Simulation summary

GFN1-xTB (tight binding) run on Ti8CN3 (C222), (001) in-plane biaxial strain of +3.6% finished: E(ε) − E(0) = 25.96 meV/atom, direction-averaged in-plane stress σip (positive for tension) = 8.950 GPa
DFT-PBE run on InSe, nanosheet, +1% in-plane biaxial strain finished: E(ε) − E(0) = 1.334 meV/atom, mean in-plane 2D stress (positive = tensile) = 0.602 N/m
DFT-PBE run on WMoO6 (Cmm2), uniaxially strained by +1% along [100] finished: E(ε) − E(0) = 0.532 meV/atom, uniaxial tensile stress (negative in compression) = 1.245 GPa
PBE+D3(BJ) run on 3R-WS2 (R3m), +1% biaxial strain in the (10-10) plane finished: E(ε) − E(0) = 1.674 meV/atom, direction-averaged in-plane stress σip (positive for tension) = 1.503 GPa
PET-OMAD-S (machine-learned potential) run on spinel Y2CdS4, (001) in-plane biaxial strain of -0.5% finished: E(ε) − E(0) = 0.293 meV/atom, direction-averaged in-plane stress σip (positive for tension) = -0.369 GPa
DFT (LDA) run on SnCSi2O8 (C2), -2.25% biaxial strain in the (001) plane, other dimensions held (remark: doubtful: it includes the strain energy of another functional's geometry) finished: E(ε) − E(0) = -10.12 meV/atom
PET-MAD-S 1.6 (machine-learned potential) run on Ba6GeN2Te (P-6m2), +1% (0001) biaxial strain, out-of-plane dimension fixed finished: E(ε) − E(0) = 1.382 meV/atom, direction-averaged in-plane stress σip (positive for tension) = 0.668 GPa
rigid-ion Morse (force field) run on MgZnO2 (Pm), (001) in-plane biaxial strain of -1.5% finished: E(ε) − E(0) = 2.135 meV/atom, direction-averaged in-plane stress σip (positive for tension) = -1.883 GPa
DFT-PBEsol run on MgZnHf2O6 (R3), (0001) in-plane biaxial strain of -0.8% finished: E(ε) − E(0) = 1.899 meV/atom, direction-averaged in-plane stress σip (positive for tension) = -3.115 GPa
DFT-PBEsol run on Fe3Ni2 (C2/m), -2.25% axial strain along [001] at fixed cross-section (remark: doubtful) finished: E(ε) − E(0) = 7.428 meV/atom
EAM (force field) run on Co3Ag (Imm2), [001]–[010] shear strain: +3% finished: E(ε) − E(0) = 0.307 meV/atom, shear component of the stress tensor = 0.259 GPa
DFT-PBEsol run on Au7Cu (C2/m), +3% (100) biaxial strain, out-of-plane dimension fixed (remark: doubtful) finished: E(ε) − E(0) = 29.84 meV/atom
DFT (r2SCAN) run on SnBiSbTe4, nanosheet, +3% in-plane biaxial strain finished: E(ε) − E(0) = 13.06 meV/atom, mean in-plane 2D stress (positive = tensile) = 2.780 N/m
r2SCAN+D3(BJ) run on ScIn2GaO6 (R3), (0001) in-plane biaxial strain of -2.4% finished: E(ε) − E(0) = 15.88 meV/atom, direction-averaged in-plane stress σip (positive for tension) = -9.358 GPa
MACE-MPA-0 (machine-learned potential) run on CoNi3Si8 (Pm-3m), -1.5% biaxial strain in the (001) plane finished: E(ε) − E(0) = 3.700 meV/atom, direction-averaged in-plane stress σip (positive for tension) = -3.010 GPa
GFN1-xTB (tight binding) run on Co4GeSi3 (R3), uniaxially strained by +2% along [11-20] finished: E(ε) − E(0) = 2.723 meV/atom, uniaxial tensile stress (negative in compression) = 3.692 GPa
DFT-PBE run on tetragonal PbTiO3 (P4mm), uniaxially strained by -1.6% along [001] finished: E(ε) − E(0) = 0.487 meV/atom, uniaxial tensile stress (negative in compression) = -0.415 GPa
PET-OMat-S (machine-learned potential) run on Pb2HfTiO6 (R3m), (11-20) in-plane biaxial strain of +0.5% finished: E(ε) − E(0) = 0.416 meV/atom, direction-averaged in-plane stress σip (positive for tension) = 0.972 GPa
PET-OMAD-S+D3(BJ) (machine-learned potential) run on ZrSnS4 (P2/m), uniaxially strained by +2% along [001] finished: E(ε) − E(0) = 2.510 meV/atom, uniaxial tensile stress (negative in compression) = 1.923 GPa
DFT-PBE run on InGaAs2 (P3m1), -3% (10-10) biaxial strain, out-of-plane dimension fixed finished: E(ε) − E(0) = 21.68 meV/atom, direction-averaged in-plane stress σip (positive for tension) = -4.521 GPa
PET-OMat-S (machine-learned potential) run on Sr2HfMnO6 (P4/mmm), -3% axial strain along [001] at fixed cross-section (remark: not the ground state) finished: E(ε) − E(0) = 12.48 meV/atom, uniaxial tensile stress (negative in compression) = -10.76 GPa
PET-MAD-S 1.6 (machine-learned potential) run on AuInO3 (C2/c), -3% (010) biaxial strain, out-of-plane dimension fixed finished: E(ε) − E(0) = 19.29 meV/atom, direction-averaged in-plane stress σip (positive for tension) = -8.312 GPa
PET-OMAD-S (machine-learned potential) run on wurtzite SiGe (P63mc), -1.5% uniaxial strain along [11-20] finished: E(ε) − E(0) = 1.981 meV/atom, uniaxial tensile stress (negative in compression) = -1.995 GPa
SevenNet-l3i5 (machine-learned potential) run on Li2TaNbO6 (R-3), (0001) in-plane biaxial strain of +1.6% finished: E(ε) − E(0) = 3.883 meV/atom, direction-averaged in-plane stress σip (positive for tension) = 3.458 GPa